First-principles data

Y₄SnTeSe₂ in #10 by r2SCAN+rVV10 (remark: metallic, and in good metals electrons carry most of the heat) → ratio of bulk to shear moduli (K/G) 1.68, longitudinal sound velocity 4.63 km/s, transverse speed of sound 2.67 km/s, average speed of sound 2.96 km/s, Debye temperature (Θ_D) 295 K, minimum phonon thermal conductivity 0.62 W/m·K
ZnCrP₂O₇ in #2 by r2SCAN+U → ratio of bulk to shear moduli (K/G) 2.35, longitudinal sound velocity 6.94 km/s, transverse speed of sound 3.61 km/s, average speed of sound 4.04 km/s, Debye temperature (Θ_D) 539 K, minimum phonon thermal conductivity 1.6 W/m·K
silver chromium fluoride Ag₆CrF₁₂ in #148 by r2SCAN → ratio of bulk to shear moduli (K/G) 5.56, longitudinal sound velocity 3.84 km/s, transverse speed of sound 1.46 km/s, average speed of sound 1.66 km/s, Debye temperature (Θ_D) 203 K, minimum phonon thermal conductivity 0.64 W/m·K
BiFeO(AsO₄) in #2 by r2SCAN+U → ratio of bulk to shear moduli (K/G) 2.05, longitudinal sound velocity 4.18 km/s, transverse speed of sound 2.27 km/s, average speed of sound 2.53 km/s, Debye temperature (Θ_D) 316 K, minimum phonon thermal conductivity 0.85 W/m·K